Computed values

According to HISS, an O vacancy with 2 N in place of 2 O beside it near the interface of monoclinic HfO2(001) on amorphous SiO2 (within monoclinic HfO2, 0.2 Å away from interface no. 1) (remark: one site in one model; a metastable level in HSE06; the defect moves or rebonds away from this site; includes a wider rearrangement of the stack; the same calculation in HSE06 missed its lab check) has a transition level above valence band of monoclinic HfO2 (+1/0) of 3.13 eV, a transition level above valence band of monoclinic HfO2 (0/-1) of 6.17 eV and a transition level above valence band of monoclinic HfO2 (-1/-2) of 4.83 eV.